Calculated properties

Calculations on the second intermediate in the aqueous cleavage of the Ge-Ge bond of GeH2(OH)-GeH3 (a cluster model of germanium) by NH2O⁻ (3 further explicit waters, etchant at 1 mol/L, associative path; at this point: with the bond broken and a new group on the center) with B3LYP-D4/C-PCM yield a Ge(central)–Ge(leaving) bond length of 4.516 Å.
Calculations on an F atom (bonded to Ge of the surface; F-surface Ge 1.80 Å) of reacted ClF3 (split into ClF (with no bond to the surface) and 2 × F (on Ge)) on Ge(100)-(2×1), with one OH and one H on each dimer, and every OH on the same side of the row (coverage 0.78 per nm²) with HSE06 ΔSCF on r2SCAN+rVV10 geometries (remark: other products may be lower) yield an EB(F 1s) (adsorbate-free surface E_vac = 0, calibrated to one experimental line) of 689.28 eV.
With binary-encounter-Bethe (BEB) theory on G0W0 levels//ωB97X-D3(BJ), we obtain for gaseous Ru(CO)2(PMe3) (name: dicarbonyl(trimethylphosphine)ruthenium) (remark: not checked against measurements) a Maxwellian electron-impact ionization rate coefficient at Te = 2 eV of 2.3e-15 m³/s, a Maxwellian electron-impact ionization rate coefficient at Te = 3 eV of 1.1e-14 m³/s, a Maxwellian electron-impact ionization rate coefficient at Te = 5 eV of 5.1e-14 m³/s and a Maxwellian electron-impact ionization rate coefficient at Te = 10 eV of 2.2e-13 m³/s.
Calculations on an O atom (bonded to 4 Cu of the surface) of adsorbed atomic O on bare (100)-oriented copper surface (coverage 0.99 per nm²) with PBEsol ΔSCF on r2SCAN+rVV10 geometries yield a binding energy of the O 1s photoemission line (zero at the Fermi level, calibrated using one measured line) of 529.59 eV.
With harmonic transition-state theory on rev-vdW-DF2, we obtain for the reaction AlCl* → Al* + Cl* on Al-terminated NiAl(100) (remark: this method missed its lab check on barriers) a log10 k_fwd (s⁻¹) at 200 °C of 7.3, a log10 k_fwd (s⁻¹) at 300 °C of 8.2, a log10 k_fwd (s⁻¹) at 400 °C of 8.8, a log10 of the backward rate constant in site⁻¹ s⁻¹ at 300 °C and unit coverages of 5.9 and a log10 γ at 300 °C, γ = reaction probability per gas-surface collision of 0.0.
Calculations on an O vacancy with added 2 F near the interface of SiO2 on the polar faces of 4H-SiC (0.7 Å into the amorphous SiO2 from interface 2, the C face, (000-1), of 4H-SiC against SiO2) with r2SCAN (remark: one site in one model; not checked against measurements) yield a binding energy (positive if bound) relative to 2 separate atoms of interstitial F 7.3 Å into the 4H-SiC (Fermi level at the VBM of 4H-SiC) of 8.80 eV and a binding energy (positive if bound) relative to 2 separate atoms of interstitial F 7.3 Å into the 4H-SiC (Fermi level at mid-gap of 4H-SiC) of 8.95 eV.
With PBEsol, we obtain for La- and Nb-codoped o-ZrO2 (Pca2₁), La at 6.25% and Nb at 6.25% of the cation sublattice ((001) film at +2% biaxial strain, one quasi-random Zr28La2Nb2O64 cell, uniform polarization reversal through the tetragonal structure) (remark: not checked against measurements; the tetragonal structure is no minimum here, so the path may pass by others) an activation barrier for ferroelectric switching of 18.2 meV per formula unit, an end-point energy difference of the switching path (final minus initial) at fixed dopant arrangement of -5.6 meV per formula unit and a spontaneous polarisation along c, taken as half the switched charge of 42.6 μC/cm².
Calculations on AlH(CH3) adsorbed on Al-terminated γ-TiAl(110) precovered with 4.4 N(CH3)2 per nm² (1.37 nm² cell) with rev-vdW-DF2 (remark: the layer rearranges into a higher form than its reference, and a lower one may exist) yield a minimum Al-Al bond length between adsorbate and surface of 2.65 Å, a nearest surface Ti distance from adsorbate Al of 2.77 Å, a nearest surface Ti distance from adsorbate H of 1.87 Å, an aluminum–carbon bond length in the adsorbate of 2.01 Å, a carbon–hydrogen bond length in the adsorbate of 1.10 Å and an aluminum–hydrogen bond length in the adsorbate of 1.88 Å.
Calculations on an adlayer of CH3CH(CH2)CH3 on Al/Cu-terminated θ-CuAl2(101) (1.41 nm² cell) with RPBE//rev-vdW-DF2 (remark: not checked against measurements; the surface itself rearranges) yield an E_f per adsorbate at 5.0 nm⁻² (average, referenced to CH4(g) and H2(g)) of 3.81 eV and an E_f per adsorbate at 5.7 nm⁻² (average, referenced to CH4(g) and H2(g)) of 4.35 eV.
Calculations on an isolated slab with 6 metal-atom layers built from bulk P42/nmc ZrO2 in the (101) orientation (indexed on a 3.6 × 3.6 × 5.2 Å cell, bare, doped with 1 Y for Zr and 1 interstitial H per 45 Å² cell, dopants in the outermost cation layer) with r2SCAN on r2SCAN+rVV10 geometries (remark: the same calculation in r2SCAN+rVV10 missed its lab check; the doped film is only metastable with the dopants in the middle) yield a dopant segregation energy E_seg referenced to the film's middle layers (negative when segregation is favoured) of -1.912 eV per Y.
Calculations on the yttrium-chlorine pair (Y_{Al}–Cl_{O}) in α-aluminum oxide (charge +1, atom: Y with 9 O at 2.02 to 3.00 Å and 1 Cl at 2.54 Å, part of the defect) with r2SCAN ΔSCF (remark: such values missed their lab check, which had only other elements) yield a ΔEB(Y 3d) relative to Y_Al (q = 0) of 0.63 eV, an initial-state component of the Y 3d XPS chemical shift, referenced to yttrium substituting for aluminum in the 0 charge state of 0.79 eV and a final-state contribution to the Y 3d core-level shift relative to Y on the Al site in charge state 0 of -0.16 eV.
Calculations on a single Bi adatom on bare C54-TiSi2(001) (including any reaction with the surface) with RPBE (remark: the same calculation in r2SCAN+rVV10 missed its lab check; it reacts with the surface, and a lower structure may well be missing; the thin slab distorts; the surface is metastable, as it has a lower form) yield a single-atom adsorption strength relative to the gas-phase atom (higher = more strongly bound) of 3.00 eV.